First-principles data

InPtHfLi (space group F-43m) by DFT (PBE) -> average volume per atom 17.3 A^3/atom
TiCrH4 (space group R-3m), no spin by r2SCAN meta-GGA -> calculated density 4.55 g/cc, E_coh 3.10 eV atom⁻¹, electronic density of states at the Fermi level N(EF) 0.54 per eV per atom
Na3TiSb2 (space group Ibam), double counting: fixed, kelvin: 600 by PBEsol+DMFT at 600 K with a fixed double counting, paramagnetic -> effective mass enhancement from dynamical mean-field theory 2.2, DMFT electronic specific heat coefficient per formula unit 22.4 mJ/(mol K²), largest long-lived local moment along one axis in paramagnetic DMFT 0.8 Bohr magnetons, highest DMFT-calculated instantaneous local moment along the quantization axis 1.72 Bohr magnetons
Mo3TlS3 (space group P63/m) by HSE06 hybrid DFT -> calculated bandgap energy 0.00 eV
Cs2PbI2Cl2 (space group I4/mmm) by r2SCAN meta-GGA -> ΔEf -1.66 eV atom⁻¹
RhLiK2Cl6 (space group C2/m) by r2SCAN+rVV10 -> ΔEf -1.75 eV atom⁻¹
MnYPO (space group P4/nmm), double counting: following, kelvin: 600 by PBEsol+DMFT at 600 K -> proportion of states on the magnetic ions at that gap's poorer edge 46 %
PdCuTl2Cl6 (space group P21/m) by r2SCAN+rVV10 -> average volume per atom 31.9 A^3/atom
VNbF6 (space group P21/c) by r2SCAN+rVV10 -> calculated smallest valence-to-conduction band separation at the same k-point 0.51 eV
SnPdSb (space group F-43m) by r2SCAN meta-GGA -> average volume per atom 23.4 A^3/atom
Ta2RuS4 (space group Pnnm) by r2SCAN meta-GGA -> net spin moment 0.00 Bohr magnetons per atom
AuRhHf (space group P4/nmm) by r2SCAN meta-GGA -> net spin moment 0.00 Bohr magnetons per atom
TaRb3Se4 (space group I-43m) by DFT (PBE) -> ΔEf -1.12 eV atom⁻¹
Co2RhSn3 (space group Cmmm) by r2SCAN meta-GGA -> calculated density 9.08 g/cc, energy above the lowest-energy combination of other phases 100 meV per atom, E_coh 4.22 eV atom⁻¹, electronic density of states at the Fermi level N(EF) 0.34 per eV per atom
RhNiF7 (space group P-1) by r2SCAN+U -> ΔEf -1.78 eV atom⁻¹
LaSmSb (space group I4/mmm) by r2SCAN+U -> E(trivalent) − E(divalent) 0.02 eV per ion, volume reduction of the trivalent state relative to the divalent state 10.9 %